crystal  symmetry  system  method  remark  result
hexagonal In2SeS  No. 186  atomically thin sheet, 1 monolayer  DFT-LDA  -  direction-averaged hole mass mh (harmonic mean) 3.659 mₑ
hexagonal cadmium tin sulfide CdSnS2  No. 186  -  r2SCAN+SOC  -  direction-averaged hole mass mh (harmonic mean) 0.992 mₑ
monoclinic lutetium scandium tantalum oxide LuScTa2O8  No. 3  -  LMBJ  doubtful  direction-averaged hole mass mh (harmonic mean) 2.563 mₑ
monoclinic At2Br  No. 5  atomically thin sheet, number of layers: 2  rVV10  -  direction-averaged hole mass mh (harmonic mean) 0.852 mₑ
rhombohedral barium lanthanum yttrium oxide Ba3La3YO9  No. 146  -  r2SCAN meta-GGA  -  direction-averaged hole mass mh (harmonic mean) 1.555 mₑ; ΔH_mix relative to Ba3Y4O9 (R3) and Ba3La4O9 (R3) 17.60 meV per atom
monoclinic MoWS2Se2  No. 12  -  vdW-DF3-opt2  -  direction-averaged hole mass mh (harmonic mean) 1.044 mₑ
GeBi2S4  R-3m  sheet, 2 layers  r2SCAN+rVV10  doubtful  direction-averaged hole mass mh (harmonic mean) 0.965 mₑ
triclinic Se3S5  No. 1  -  r2SCAN+D3(BJ)  -  direction-averaged hole mass mh (harmonic mean) 0.902 mₑ; mixing energy relative to Se and S in the C2221 structure 20.84 meV per atom
kermesite (Sb2OS2)  P-1  -  r2SCAN+D3(BJ)  -  direction-averaged hole mass mh (harmonic mean) 1.035 mₑ
Al2PBi  I-42d  -  r2SCAN meta-GGA  -  direction-averaged hole mass mh (harmonic mean) 0.255 mₑ; VRH shear modulus G 37.74 GPa; polycrystalline Young's modulus (Hill) 94.80 GPa; C11 99.76 GPa; C12 45.97 GPa; C13 48.46 GPa
monoclinic strontium sulfide SrS6  No. 15  -  r2SCAN meta-GGA  -  direction-averaged hole mass mh (harmonic mean) 1.091 mₑ
CdInSbSe  R3m  -  TASK  -  direction-averaged hole mass mh (harmonic mean) 0.134 mₑ